Simulation summary

[optB88-vdW] NaAgHgGeSSe3 [P1]: calculated smallest direct gap = 0.315 eV
[AM05] scandium gallium aluminum nitride ScGaAl2N4 [P-42m], -1.5% strain applied along the [001] axis: energy relative to the unstrained cell = 0.964 meV/atom, uniaxial stress, positive in tension = -1.688 GPa
[r2SCAN meta-GGA] TaSi2C3 [Imm2]: volume = 11.5 Å³ per atom
[vdW-DF-cx] silver yttrium telluride AgYTe2 [R3m]: calculated smallest direct gap = 0.807 eV
[DFT-LDA] wurtzite ZnSe: calculated band gap = 1.29 eV [experimental value: band gap = 2.8 eV (wurtzite)]
[PET-MAD-S 1.6 (machine-learned potential)] beryllium cadmium sulfide Be3Cd5S8 [R3m]: bulk modulus = 66 GPa
[r2SCAN meta-GGA] Ni5ZnSe [P4/mmm] (remark: doubtful): resistivity from phonons at 300 K (in the basal plane) = 37.38 μΩ cm, resistivity from phonons at 300 K (along c) = 31.80 μΩ cm, electron-phonon coupling constant λ = 0.117, electrons' mean free path at 300 K = 14.91 nm
[vdW-DF-cx] calcium iridium copper carbide Ca2IrCuC [P4/mmm]: volume = 19.0 Å³ per atom
[r2SCAN meta-GGA] Cd2PCl2 [C2/m]: density = 4.446 g/cm³, mean distance to the nearest neighbour = 2.443 Å, lattice constant a = 8.865 Å, lattice constant b = 7.978 Å, lattice constant c = 7.660 Å, β of the conventional cell = 115.7 °
[GGA-PBEsol] Hf3ZrCN3 [P4/mmm]: resistivity at 300 K = 14.9 μΩ cm
[GGA-PBEsol] barium strontium silicide BaSrSi [F-43m]: longitudinal speed of sound in a polycrystal = 3.414 km/s, transverse speed of sound in a polycrystal = 1.879 km/s, elastic Debye temperature = 185.0 K
[optB86b-vdW] W2Ru3Ir3 [Amm2]: formation energy = -0.28 eV per atom